amorphous oxide with a metal composition of In:Ga:Zn = 5:1:3, In atom (bonded to 6 O; 3.30 Å from the defect) at an O vacancy holding one H (charge +1; as H on metal; the missing O was bonded to 3 In and 1 Zn; nearest metals Zn at 1.6 Å, In at 2.1 Å, In at 2.6 Å, Zn at 3.0 Å and In at 3.0 Å)
functional: LAK on r²SCAN geometries
remark: such values missed their lab check, which had only other elements; a learned potential made the glass
C_Q(¹¹⁵In): -99 MHz

V_O near the interfaces of a HfO₂/SiO₂ bilayer on Si(001), 0.3 Å into the Si from interface 1, the upper (001) face of Si against SiO2, total charge +1, reaction: Si-H-Si → Si-Si + H on a nearby anion
functional: r2SCAN meta-GGA
remark: one path at one site in one model; not checked against measurements
ETS − EIS: 2.21 eV

H-capped silicon (100)-(2×1) surface, one H on each atom of the dimers, reaction Si-H* + HfCp(OMe)3 → Si-Hf(C5H5)(OMe)2* + MeOH (HfCp(OMe)3 = (cyclopentadienyl)trimethoxohafnium), supercell area 1.18 nm², p_gas = 10 Pa
functional: transition-state theory on HSE06-D3(BJ)//r²SCAN+rVV10
remark: r2SCAN+rVV10 missed its lab check on sticking probabilities; with estimated vibrations
log10 of the rate constant from the adsorbed state in s⁻¹ at 250 °C: 1.2

bare Mo(110), P atom (bonded to 4 Mo of the surface) of reacted PCl3 (split into P (on Mo) and 3 × Cl (on Mo)), coverage 0.89 per nm²
functional: r²SCAN on r²SCAN+rVV10 geometries
remark: other products may be lower
ground-state Bader charge of P: -0.73 e
P Bader charge (core-hole state, incl. hole charge): -0.85 e
ΔN_Bader of the adsorbate (core-hole state minus ground state, overestimates charge transfer): 1.13

gaseous NbF2Cl, name: chlorodifluoroniobium
functional: r²SCAN-D4//ωB97X-D3(BJ)
remark: the singlet is spin-contaminated, so the true gap may differ much
singlet–triplet electronic energy gap (ES − ET): 0.16 eV

the gas-phase dissociative electron attachment e⁻ + Mo(cod)(CO) → Mo(cod)⁻ + CO, cod: 1,5-cyclooctadiene
functional: ωB97M-V//ωB97X-D3(BJ)
remark: not checked against measurements; a ground state's spin is unsure; spin-contaminated
thermochemical threshold at 0 K: 0.90 eV

a-InGaZnO₄ obtained at a quenching rate of 270 K ps⁻¹, O atom (bonded to 2 Ga at 1.80 Å), non-defective cell, melt-quench realization 5
functional: LAK on r²SCAN geometries
remark: such values missed their lab check; a learned potential made the glass; the sign means little, as η is near 1
electric quadrupole coupling constant C_Q of the O-17 nucleus: -3.69 MHz

wurtzite Zn0.67Mg0.33O with Sn on 4.17% of the cation sites and compensating vacancies on 4.17% of the cation sites, stress-free, one quasi-random Zn28Mg16Sn2O48 cell
functional: r²SCAN+rVV10
remark: not checked against measurements
a: 3.292 angstrom
lattice constant c: 4.975 angstrom

low-cristobalite SiO₂(101) carrying 4.9 single silanol (≡Si–OH) sites per nm², etch step (*O)3Si(NH2) + H2O(g) → (*O)3Si(OH) + NH3(g) (H2O replacing NH2), A_cell = 1.63 nm²
functional: r²SCAN+rVV10
length of the new silicon–oxygen bond in the reaction product: 1.61 angstrom

5-atom Ir cluster on hydroxylated α-Al₂O₃(0001), with 15.3 bridging OH per nm², lowest-lying isomer found, unreacted with the support
functional: GGA-PBEsol
remark: the same calculation in r2SCAN+rVV10 missed its lab check
binding energy per atom relative to isolated adatoms (positive = bound): 3.15 eV
energy cost of splitting off one atom as an isolated adatom: 3.75 eV
energy per atom relative to the bulk metal: 3.48 eV
average binding energy per atom of the supported cluster, free-atom reference (positive = bound): 4.89 eV
dissociation energy into adsorbed 3-atom and 2-atom clusters: 4.78 eV

substitutional Si on Ni sites at the (011) twin boundary of MnP-type NiSi, replacing Ni at a distance of 3.1 Å from the grain-boundary plane, 0.66 nm² per antisite atom
functional: r2SCAN meta-GGA
remark: not checked against measurements
energy change on moving the solute from a substitutional site in bulk NiSi to the segregation site: -0.14 eV

gas-phase reaction Ru(C2H5)Cp(CO) + Si(OOH)(OSiH3)3 → RuH(OOSi(OSiH3)3)(C2H5)Cp(CO), second reactant: a molecular model of a hydroperoxide; surface modeled: silica
functional: ωB97X-D3(BJ)
remark: a species has a lower, rearranged form
molar reaction entropy ΔrS at T = 298 K and p = 1 bar: -220.6 J/(mol K)
ZPE contribution to the enthalpy of reaction: 3.3 kJ/mol

one added water molecule (whole or as two hydroxyls) in amorphous Ga-Zn oxide (Ga:Zn = 1:5), charge 0, as two hydroxyls, with O bonded to Ga at 1.90 Å, Zn at 2.01 Å, Zn at 2.10 Å, and O bonded to Zn at 1.95 Å, Zn at 2.06 Å
functional: r2SCAN meta-GGA
remark: a learned potential made the glass
harmonic wavenumber of the highest localised defect vibration (host immobilised): 3624 cm^-1
average net Bader charge on that O: -1.29 e

the gas-phase dissociation CF3CH=CHF → CHFCHCF2 + F, parent molecule: (E)-1,3,3,3-tetrafluoropropene
functional: r²SCAN-D4//ωB97X-D3(BJ)
remark: not checked against measurements
D_0: 4.73 eV

C in Fd-3m, Nb_{C}
functional: r²SCAN with HSE06 band edges
remark: not converged with the cell's size; less sure for a partly filled d or f shell; the host's gap may be too narrow
(0/−1) defect level above the top of the valence band: 3.67 eV
(0/−1) defect level below the bottom of the conduction band: 1.63 eV

TaH₂ in Fm-3m
functional: RPBE//rev-vdW-DF2
remark: not checked against measurements
formation free energy at 200 °C including harmonic vibrational contributions, with solid Ta and H₂ gas at 1 bar as reference states: 0.246 eV per atom
formation free energy at 300 °C including harmonic vibrational contributions, with solid Ta and H₂ gas at 1 bar as reference states: 0.293 eV per atom
formation free energy at 400 °C including harmonic vibrational contributions, with solid Ta and H₂ gas at 1 bar as reference states: 0.341 eV per atom

gas-phase dissociation SnH3(NHMe) → SnH2(NHMe) + H
functional: CCSD(T)//ωB97X-D3(BJ)
remark: not checked against measurements
D_0: 3.07 eV

gas-phase reaction Si(iBu)(OMe)3 → SiH(OMe)3 + Me2C=CH2
functional: transition-state theory on r²SCAN-D4//PBE0-D3(BJ)
remark: not checked against measurements
log10 k_uni (s⁻¹) in the high-pressure limit at 200 °C: -18.8
log10 k_uni (s⁻¹) in the high-pressure limit at 300 °C: -13.2
log10 k_uni (s⁻¹) in the high-pressure limit at 400 °C: -9.3

the gas-phase protolysis MoO2Br2 + HN(CH3)2 → MoO2(N(CH3)2)Br + HBr
functional: transition-state theory with Eckart tunneling on r²SCAN-D4//ωB97X-D3(BJ)
remark: the same calculation in ωB97M-V missed its lab check on rates
log₁₀ of the second-order rate constant (cm³ molecule⁻¹ s⁻¹) in the infinite-pressure limit at 100 °C: -17.8
log₁₀ of the second-order rate constant (cm³ molecule⁻¹ s⁻¹) in the infinite-pressure limit at 200 °C: -17.1
log₁₀ of the second-order rate constant (cm³ molecule⁻¹ s⁻¹) in the infinite-pressure limit at 300 °C: -16.6
log₁₀ of the second-order rate constant (cm³ molecule⁻¹ s⁻¹) in the infinite-pressure limit at 400 °C: -16.2

m-HfO₂(-111) surface with mixed hydroxylation, 2.3 bridging and 2.3 terminal OH per nm², reaction O-MoF5* + H2O → O-MoF4(OH)* + HF (co-reactant's ligand exchange; following O-H* + MoF6 → O-MoF5* + HF; the grafted Mo is bonded to two O of the surface), in-plane supercell area 1.31 nm²
functional: r²SCAN+rVV10
remark: the reference surface relaxed to a lower form
r(Mo-O), bond formed, in the product geometry: 1.89 angstrom

single N-for-O substitution in an amorphous oxide with cation composition In:Ga:Zn = 3:1:2, at an O site with original In–O bond lengths of 2.10, 2.18, 2.21 and 2.27 Å
functional: HSE06 hybrid DFT
remark: a learned potential made the glass; not checked against measurements, and a related check on crystals missed; a single hole may be bound too weakly; one site in one model; includes a lasting rearrangement of the glass
effective Hubbard correlation energy U of the defect: -0.32 eV

atomic Cl adsorbed on bare bixbyite In2O3(111), 0.56/nm² coverage
functional: r²SCAN+rVV10
remark: not checked against measurements
adsorbate binding energy Eb (more negative = stronger binding): -2.12 eV
adsorption energy using one-half the total energy of free Cl₂ as the zero: -0.81 eV

aqueous Ge-Sn scission with HF as the etching species (GeF₃-SnH₃ cluster for GeSn), microsolvated by 3 extra waters, 1 mol/L etchant, associative route
functional: ωB97M-V/SMD//B3LYP-D4
remark: this method missed its lab check
maximum Gibbs energy rise from the reactants or any minimum to a later transition state at 25 °C: 187.6 kJ/mol
log10 of the reaction rate per bond in 1/s from the Eyring equation at 25 °C with 1 M etchant: -20.1
log10 of the bimolecular Eyring rate constant per bond (L mol⁻¹ s⁻¹, 25 °C, dilute limit): -20.1

amorphous In-Ga-Zn oxide (In:Ga:Zn = 1:1:4), O atom (neighbours Zn at 1.94 Å (which has 4 O), Zn at 1.94 Å (4 O), Zn at 1.94 Å (4 O), Zn at 2.27 Å (5 O)), defect-free, quenched sample 3, 1 eV broadening, energy scale calibrated to ZnO's measured peak
functional: r²SCAN with half a core hole
remark: such values missed their lab check; a learned potential made the glass
rising-edge energy at 0.25 Mb in the O K-edge absorption spectrum: 531.44 eV
absorption-weighted mean photon energy ⟨E⟩ at the O K edge from 528 to 548 eV: 538.77 eV
O K-edge XANES peak energy (peak 1 of 3): 533.6 eV
energy of the 2nd of 3 peaks in the O K-edge XANES: 537.0 eV
photon energy at the 3rd of 3 O K-edge absorption maxima: 540.3 eV

pristine TiN(100) against an amorphous SiO₂ surface carrying 4.1 OH groups per nm², initial uptake of (1-ethyl-1,4-cyclohexadiene)(ethylbenzene)ruthenium after the inhibitor acetic acid (100 Pa; a full layer wherever it stays), precursor partial pressure 10 Pa
functional: transition-state theory on optB88-vdW//r²SCAN+rVV10 (no better than guessing on published processes)
remark: r2SCAN+rVV10 missed its lab check on sticking probabilities; first steps on ideal surfaces, not a film's selectivity; one patch of a glass that a learned potential made; the reference surface relaxed to a lower form; the slab has a lower form; this approach missed its lab check on selectivity; uptake on SiO2 is rough; uptake on TiN(100) may be too low
lg of the uptake rate on TiN(100) relative to that on SiO₂, at 150 °C: -31.0

reaction Ru(acac)3* → Ru(CH3C(O)CHC(CH2)O)(acac)2* + H* on Ru(0001) precovered with 0.6 acac per nm², 1.59 nm² cell, acac: acetylacetonate
functional: rev-vdW-DF2
breaking C-H bond distance at the TS: 1.42 angstrom
imaginary frequency of the transition state (magnitude, rigid slab): 741 cm^-1
net Bader charge of the adsorbate at the transition state: -1.14 e
E_ZPE(TS) − E_ZPE(IS): -0.13 eV

Cl at the Se site of monolayer SnSe in its puckered, phosphorene-type phase (free-standing)
functional: HSE06 hybrid DFT
remark: depends on the cell's size; not checked against measurements
ΔHf(q = 0) vs Cl₂ gas and solid Se: 0.43 eV

vacancy-compensated Ni-doped Hf₀.₅Zr₀.₅O₂ in the antipolar Pbca structure, 6.25% Ni on cation sites, 3.12% V_O on O sites, no applied stress, one SQS realization with cell contents Hf₁₅Zr₁₅Ni₂O₆₂
functional: r²SCAN+rVV10
CN_eff(O): 3.4
average bond length of O: 2.129 angstrom

gaseous In(NEtMe)2, name: bis(ethylmethylamido)indium
functional: ωB97M-V without VV10//ωB97X-D3(BJ)
remark: not checked against measurements
static isotropic electronic polarizability α_iso: 22.5 Å3

amorphous In-Ga-Zn oxide (In:Ga:Zn = 2:1:1), O atom (bonded to 1 In, 1 Ga and 1 Zn; 3.99 Å from the defect) at interstitial H (charge +1; as a hydroxyl; nearest metals Zn at 2.6 Å, In at 2.6 Å, In at 2.6 Å, Zn at 3.0 Å and Ga at 3.0 Å)
functional: r2SCAN meta-GGA
remark: not checked against measurements; a learned potential made the glass; without the cell's charged background, about 0.2 eV higher per unit of positive charge; with the core hole its sign may differ
initial-state O 1s core-level binding energy shift relative to the O average in the defect-free film: -0.27 eV
defect-induced initial-state shift in the O 1s binding energy of the same atom: 0.01 eV

neutral aqueous hydrolysis of MoO₂(OH)–OMoO₂OH (a cluster mimicking MoO₃) at the Mo–O bond, 3 extra explicit H2O, pure water, hydrolysis reaction
functional: ωB97M-V/C-PCM//B3LYP-D4
remark: this method missed its lab check; rough, as its top isn't a saddle; the metal has fewer neighbors than in many solids, so may react far more easily than its film; the metal may hold too few waters; ωB97M-V's barriers on metals are below measured ones; forms with a further bridge, which can be much lower, were left out
maximum Gibbs energy rise from the reactants or any minimum to a later transition state at 25 °C: 34.2 kJ/mol
log₁₀(k_TST/s⁻¹) per bond (pure H₂O, 25 °C): 6.8

gas-phase ion-pair formation e⁻ + Co(EtCp)H → Co(EtCp)⁺ + H⁻ + e⁻
functional: r²SCAN-D4//ωB97X-D3(BJ)
remark: not checked against measurements
thermochemical threshold at 0 K: 8.83 eV